Simulation summary

- P-doped silica glass (PSG, atomic P/Si = 1/8, Si32P4O74 supercell), reaction P-O + NH3 → P-NH2 + H-O of one molecule with one P-O bond, at one 1.57 Å bond picked as typical, with the attacked P bonded to 4 O, and the leaving O to 1 P and 1 Si at an angle of 134° to the bond: r²SCAN+rVV10 (remark: this method missed its lab check on reaction energies; the glass is a bond-switching model; other bonds change too) free energy of reaction (each gas at 1 bar, 25 °C) 0.76 eV, free energy of reaction (each gas at 1 bar, 400 °C) 1.38 eV, free energy of reaction (each gas at 1 bar, 900 °C) 2.16 eV
- a-SiOₓ (x = 1.75, Si40O70 model), reaction Si-O + NH3 → Si-NH2 + H-O of one molecule with one Si-O bond, at one 1.63 Å bond picked for a low transition state, with the attacked Si bonded to 4 O, and the leaving O to 2 Si at an angle of 137° to the bond: r²SCAN+rVV10 (remark: this method missed its lab check on reaction energies; the glass is a bond-switching model) free energy of reaction (each gas at 1 bar, 25 °C) 0.53 eV, free energy of reaction (each gas at 1 bar, 400 °C) 1.13 eV, free energy of reaction (each gas at 1 bar, 900 °C) 1.87 eV
- hydrogenated silicon-rich silicon nitride (SRN, a-SiN:H, H atomic fraction 13%) represented by Si52N56H16, reaction Si-N + H2 → Si-H + H-N of one molecule with one Si-N bond, at one 1.79 Å bond picked as typical, with the attacked Si bonded to 1 H, 2 N and 1 Si, and the leaving N to 3 Si at angles of 108° and 115° to the bond: r²SCAN+rVV10 (remark: this method missed its lab check on reaction energies; the glass is a bond-switching model) free energy of reaction (each gas at 1 bar, 25 °C) 1.66 eV, free energy of reaction (each gas at 1 bar, 400 °C) 2.16 eV, free energy of reaction (each gas at 1 bar, 900 °C) 2.84 eV
- amorphous phase of Al2SiO5, reaction Si-O + H2O → Si-OH + H-O of one molecule with one Si-O bond, at one 1.61 Å bond picked as typical, with the attacked Si bonded to 4 O, and the leaving O to 2 Si at an angle of 144° to the bond: r²SCAN+rVV10 (remark: this method missed its lab check on reaction energies; a learned potential made the glass; the search is unsure in glasses with a metal) free energy of reaction (each gas at 1 bar, 25 °C) 0.84 eV, free energy of reaction (each gas at 1 bar, 400 °C) 1.46 eV, free energy of reaction (each gas at 1 bar, 900 °C) 2.25 eV
- amorphous hydrogenated silicon carbide (a-SiC:H) containing 42 at.% hydrogen (Si40C44H60 model), reaction Si-Si + H2O → Si-OH + H-Si of one molecule with one Si-Si bond, at one 2.41 Å bond picked as typical, with the attacked Si bonded to 3 C and 1 Si, and the leaving Si to 3 C and 1 Si at angles of 100°, 104° and 118° to the bond: r²SCAN+rVV10 (remark: this method missed its lab check on reaction energies; the glass is a bond-switching model) free energy of reaction (each gas at 1 bar, 25 °C) 0.24 eV, free energy of reaction (each gas at 1 bar, 400 °C) 0.89 eV, free energy of reaction (each gas at 1 bar, 900 °C) 1.71 eV
- amorphous phase of Y2Si2O7, reaction Y-O + HF → Y-F + H-O of one molecule with one Y-O bond, at one 2.19 Å bond picked as typical, with the attacked Y bonded to 7 O, and the leaving O to 1 Si and 2 Y at angles of 97° and 123° to the bond: r²SCAN+rVV10 (remark: this method missed its lab check on reaction energies; a learned potential made the glass; other bonds change too; the search is unsure in glasses with a metal; the molecule falls apart with no barrier; the attacked bond doesn't fully break) free energy of reaction (each gas at 1 bar, 25 °C) -0.07 eV, free energy of reaction (each gas at 1 bar, 400 °C) 0.51 eV, free energy of reaction (each gas at 1 bar, 900 °C) 1.26 eV
- hydrogenated amorphous silicon carbon nitride (SiCN:H) with 39 at.% H (model composition Si36N22C28H54), reaction Si-C + NH3 → Si-NH2 + H-C of one molecule with one Si-C bond, at one 1.85 Å bond picked as typical, with the attacked Si bonded to 1 N and 3 C, and the leaving C to 1 H and 3 Si at angles of 104°, 111° and 116° to the bond: r²SCAN+rVV10 (remark: this method missed its lab check on reaction energies; the glass is a bond-switching model; other bonds change too) free energy of reaction (each gas at 1 bar, 25 °C) 2.27 eV, free energy of reaction (each gas at 1 bar, 400 °C) 2.93 eV, free energy of reaction (each gas at 1 bar, 900 °C) 3.77 eV
- amorphous organosilicate dielectric (SiCOH) with a CH2 bridge fraction of 0.25 (model composition Si32C16O48H32), reaction Si-O + NH3 → Si-NH2 + H-O of one molecule with one Si-O bond, at one 1.62 Å bond picked for a low transition state, with the attacked Si bonded to 4 O, and the leaving O to 2 Si at an angle of 135° to the bond: r²SCAN+rVV10 (remark: this method missed its lab check on reaction energies; the glass is a bond-switching model) free energy of reaction (each gas at 1 bar, 25 °C) 0.84 eV, free energy of reaction (each gas at 1 bar, 400 °C) 1.44 eV, free energy of reaction (each gas at 1 bar, 900 °C) 2.18 eV
- SiBCN glass (H atomic fraction 8%, model stoichiometry Si28B24N54C8H10), reaction B-C + H2 → B-H + H-C of one molecule with one B-C bond, at one 1.55 Å bond picked as typical, with the attacked B bonded to 2 N and 1 C, and the leaving C to 2 B and 2 Si at angles of 99°, 111° and 118° to the bond: r²SCAN+rVV10 (remark: this method missed its lab check on reaction energies; the glass is a bond-switching model; this glass's gap and easiest reactions may be those of defects) free energy of reaction (each gas at 1 bar, 25 °C) 1.70 eV, free energy of reaction (each gas at 1 bar, 400 °C) 2.20 eV, free energy of reaction (each gas at 1 bar, 900 °C) 2.88 eV
- amorphous phase of Si4O5N2, reaction Si-O + HF → Si-F + H-O of one molecule with one Si-O bond, at one 1.61 Å bond picked as typical, with the attacked Si bonded to 2 O and 2 N, and the leaving O to 2 Si at an angle of 167° to the bond: r²SCAN+rVV10 (remark: this method missed its lab check on reaction energies; a learned potential made the glass) free energy of reaction (each gas at 1 bar, 25 °C) 0.67 eV, free energy of reaction (each gas at 1 bar, 400 °C) 1.24 eV, free energy of reaction (each gas at 1 bar, 900 °C) 1.99 eV
- Si27C18O45H54 model of organosilicate glass (SiCOH) with a methyl-to-silicon ratio of 2:3, reaction Si-CH3 + HF → Si-F + CH4 of one molecule with one Si-CH3 bond, at one 1.83 Å bond picked for a low transition state, with the attacked Si bonded to 3 O and 1 C, and the leaving C to 3 H and 1 Si at angles of 110°, 111° and 113° to the bond: r²SCAN+rVV10 (remark: this method missed its lab check on reaction energies; the glass is a bond-switching model) free energy of reaction (each gas at 1 bar, with the by-product removed to the gas, 25 °C) -1.53 eV, free energy of reaction (each gas at 1 bar, with the by-product removed to the gas, 400 °C) -1.51 eV, free energy of reaction (each gas at 1 bar, with the by-product removed to the gas, 900 °C) -1.44 eV
- amorphous phase of SiO2, reaction Si-O + CH3OH → Si-OCH3 + H-O of one molecule with one Si-O bond, at one 1.63 Å bond picked as typical, with the attacked Si bonded to 4 O, and the leaving O to 2 Si at an angle of 126° to the bond: r²SCAN+rVV10 (remark: this method missed its lab check on reaction energies; a learned potential made the glass) free energy of reaction (each gas at 1 bar, 25 °C) 1.34 eV, free energy of reaction (each gas at 1 bar, 400 °C) 2.07 eV, free energy of reaction (each gas at 1 bar, 900 °C) 3.00 eV
- amorphous phase of MgAl2O4, reaction Mg-O + H2O → Mg-OH + H-O of one molecule with one Mg-O bond, at one 2.08 Å bond picked as typical, with the attacked Mg bonded to 5 O, and the leaving O to 1 Al and 3 Mg at angles of 89°, 109° and 128° to the bond: r²SCAN+rVV10 (remark: this method missed its lab check on reaction energies; a learned potential made the glass; other bonds change too; the search is unsure in glasses with a metal) free energy of reaction (each gas at 1 bar, 25 °C) 1.31 eV, free energy of reaction (each gas at 1 bar, 400 °C) 1.97 eV, free energy of reaction (each gas at 1 bar, 900 °C) 2.81 eV
- amorphous phase of HfSiO4, reaction Hf-O + HCl → Hf-Cl + H-O of one molecule with one Hf-O bond, at one 1.99 Å bond picked for a low transition state, with the attacked Hf bonded to 5 O, and the leaving O to 1 Si and 1 Hf at an angle of 109° to the bond: r²SCAN+rVV10 (remark: this method missed its lab check on reaction energies; a learned potential made the glass; other bonds change too; the search is unsure in glasses with a metal; the attacked bond doesn't fully break) free energy of reaction (each gas at 1 bar, 25 °C) -0.25 eV, free energy of reaction (each gas at 1 bar, 400 °C) 0.32 eV, free energy of reaction (each gas at 1 bar, 900 °C) 1.05 eV
- H12Si108 model of a-Si:H with 10% H, reaction Si-Si + NH3 → Si-NH2 + H-Si of one molecule with one Si-Si bond, at one 2.37 Å bond picked as typical, with the attacked Si bonded to 4 Si, and the leaving Si to 4 Si at angles of 90°, 96° and 116° to the bond: r²SCAN+rVV10 (remark: this method missed its lab check on reaction energies; a learned potential made the glass; other bonds change too; some cells of the glass have a lower form) free energy of reaction (each gas at 1 bar, 25 °C) 1.24 eV, free energy of reaction (each gas at 1 bar, 400 °C) 1.89 eV, free energy of reaction (each gas at 1 bar, 900 °C) 2.71 eV
- amorphous LaAlO3, reaction La-O + HF → La-F + H-O of one molecule with one La-O bond, at one 2.53 Å bond picked for a low transition state, with the attacked La bonded to 6 O, and the leaving O to 1 Al and 3 La at angles of 96°, 98° and 174° to the bond: r²SCAN+rVV10 (remark: this method missed its lab check on reaction energies; a learned potential made the glass; other bonds change too; the search is unsure in glasses with a metal; the molecule falls apart with no barrier; the attacked bond doesn't fully break) free energy of reaction (each gas at 1 bar, 25 °C) -1.56 eV, free energy of reaction (each gas at 1 bar, 400 °C) -0.99 eV, free energy of reaction (each gas at 1 bar, 900 °C) -0.25 eV